DFT results

According to r²SCAN+rVV10, InTeCl (P21/c) has a minimum indium–chlorine bond distance d_min of 2.41 Å and a minimum indium–tellurium bond distance d_min of 2.78 Å.
According to r2SCAN, CsAsOF4 (#14) has a minimum arsenic–fluorine bond distance d_min of 1.76 Å, a minimum arsenic–oxygen bond distance d_min of 1.80 Å and a minimum cesium–fluorine bond distance d_min of 3.04 Å.
According to r²SCAN shifted to the HSE06 gap, Gd3WO9B (#173) has a n(E ⊥ c) at 589 nm of 2.07 and a n (E ∥ c, λ = 589 nm) of 2.11.
According to r2SCAN, SnPtSc2 (#123) has a PDOS(EF) of scandium 3d orbitals per eV per atom of Sc of 0.57, a PDOS(EF) of platinum 5d orbitals per eV per atom of Pt of 0.19, a PDOS(EF) of tin 5s orbitals per eV per atom of Sn of 0.033 and a PDOS(EF) of tin 5p orbitals per eV per atom of Sn of 0.17.
According to r2SCAN, Y2C2S (#15) has a first-neighbor distance r(C–C) of 1.32 Å, a minimum yttrium–carbon bond distance d_min of 2.33 Å and a minimum yttrium–sulfur bond distance d_min of 2.82 Å.
According to r2SCAN, Mg2Ir2Ge (Immm) has a density of states at the Fermi level with spin-orbit coupling of 0.41 per eV per atom.
According to r²SCAN+rVV10, C12H10Cl2N6O8 (#2) has a hole effective mass along [100] of 2.2 m_0.
According to r2SCAN, Zr5ScN6 (#12) has a maximum ρλ over the transport axes of 11.9 ×10⁻¹⁶ Ω m².